Formula  Space group  Method  Result
IrSF  P3m1  r2SCAN+rVV10  elastic constant C11 229 GPa; elastic constant C12 67.8 GPa; elastic constant C13 33.2 GPa; elastic constant C33 44.5 GPa; elastic constant C44 23.4 GPa; elastic constant C14 -14.9 GPa
Cs₂NiAuO₄  Fdd2  r2SCAN+U+rVV10  net magnetic moment μ 0.00 μB/atom
Ti₃Au₄Sn₄  I4̄2m  DFT-HSE06  calculated direct band gap 1.11 eV; calculated SOC-corrected band gap 0.61 eV; calculated spin-orbit-corrected direct band-gap energy 1.05 eV
Tl₂AtBr  R3̄m  r2SCAN+rVV10  main component Vzz of the EFG tensor at Tl 0.64 ×10²¹ V/m²; Tl quadrupolar asymmetry parameter ηQ 0.00; main component Vzz of the EFG tensor at At 5.56 ×10²¹ V/m²; At quadrupolar asymmetry parameter ηQ 0.00; main component Vzz of the EFG tensor at Br -2.53 ×10²¹ V/m²; Br quadrupolar asymmetry parameter ηQ 0.00